Computed values

Compound, Symmetry, Case, Theory, Remark, Result
VRhP, "Pnma, #62", -, r2SCAN + SOC, -, MAE density 0.34 MJ/m³; MCA energy 0.084 meV per magnetic atom
MgAl2GeN4, "I-42m, #121", -, r²SCAN, signs depend on the cell's orientation, electro-optic coefficient r63 -0.48 pm/V; electro-optic coefficient r41 -0.34 pm/V
2H-WTe2, P63/mmc, I on Te's site, HSE, further charges may be stable, (0/+) defect level above the top of the valence band 1.00 eV; (0/+) defect level below the bottom of the conduction band 0.24 eV
CuIn2PSe2, I-4m2, holes, HSE06 + SOC, -, maximum PF/τ at room temperature 9.9 ×10¹⁰ W/(m K² s); maximum PF/τ at 600 K 30 ×10¹⁰ W/(m K² s); maximum PF/τ at 900 K 52 ×10¹⁰ W/(m K² s)
ZnWN2, "P6_3/mmc, #194", "Nb_W, μi fixed by the host's decomposition phases", r2SCAN with HSE06 band edges, -, formation energy at the VBM for charge state 0 0.38 eV; formation energy at the VBM for charge state -1 0.39 eV
"interface of AlAs with InxAl1−xP (x = 0.8125), pseudomorphic on GaAs(110)", -, -, HSE06 + SOC, -, CBO (In0.8125Al0.1875P − AlAs) 0.036 eV; calculated energy gap of In0.8125Al0.1875P 1.864 eV
Mn2TiTe4, C2/m, -, r2SCAN + SOC, -, orbital moment of Mn with magnetisation in the [0.38 0 1] direction 0.036 μ_B; orbital moment of Ti with magnetisation in the [0.38 0 1] direction -0.022 μ_B; m_orb(Mn) for M ∥ b 0.034 μ_B; m_orb(Ti) for M ∥ b -0.050 μ_B
Ni8IrPt2, "P-1, #2", -, r²SCAN, -, Vzz(Ir) -5.62 ×10²¹ V/m²; Ir-site field-gradient asymmetry parameter 0.99; unsigned quadrupole coupling constant (QCC) of Ir 111 MHz; maximum iridium nuclear quadrupole resonance (NQR) frequency 63.9 MHz; Vzz(Pt) -4.72 ×10²¹ V/m²; Pt-site field-gradient asymmetry parameter 0.56
Cu10Sn3, P63/m, -, r²SCAN, -, width of the hyperbolic region 0.00 eV
ordered Fe3Ge0.5Si0.5, "P4/mmm, #123", -, r²SCAN, -, lowest plasmon energy 20.10 eV; width of the hyperbolic region 0.00 eV
ZrCrB, "P4/nmm, #129", -, r²SCAN, -, Pugh ratio (K/G) 2.12
Ni3Sn4 (100) deposited on BiNbO4 (100), -, -, r2SCAN+rVV10, -, interfacial dipole energy 0.10 eV
rock-salt YN, "Fm-3m, #225", "Ca_Y, Δμ at the growth limit of lowest defect ΔHf", r2SCAN with HSE06 band edges, -, formation energy ΔEf with the Fermi level at the center of the bandgap 0.53 eV
K2AmTeO6, Fm-3m, -, r²SCAN, -, calculated band gap Eg 0.49 eV
Ca4Nb2O9, "P2_1/c, #14", "V_O, Wyckoff 4e, fractional coordinates (0.48, 0.21, 0.22), defect formation energy minimized over allowed chemical potentials", r2SCAN with HSE06 band edges, further charges may be stable, formation energy ΔEf with the Fermi level at the center of the bandgap -1.27 eV
θ-Al2O3, -, V_O–Hf_Al pair, HSE, Hf_Al–v_O(+2) is lower with its parts further apart, metastable (+/2+) defect level above the top of the valence band 2.41 eV; metastable (+/2+) defect level below the bottom of the conduction band 4.17 eV